Rb$_4$CdBr$_6$(10$\bar{1}$1) surface (space group R$\bar{3}$c), a half layer of Cd termination above Br, from the bulk band edges / r2SCAN+rVV10 / ionisation energy 7.11 eV
double perovskite strontium magnesium tungstate (space group I4/m), magnesium vacancy / r2SCAN with HSE06 band edges (remark: further charges may be stable) / ZPL energy for electron capture by the +2 charge state 3.15 eV / relaxation energy for electron capture in charge state +2 3.22 eV